{"formula": "Cs₂TaNbO₆", "sg": "Fm3̄m, no. 225", "xc": "WC", "remark": "doubtful", "hole effective mass (harmonic mean over directions) [m_0]": 0.577}
{"formula": "Ru₃Ir", "sg": "P3̄m1, no. 164", "xc": "r2SCAN meta-GGA", "electronic DOS in a window of about ±0.2 eV centered on the Fermi energy [states/eV per atom]": 0.799}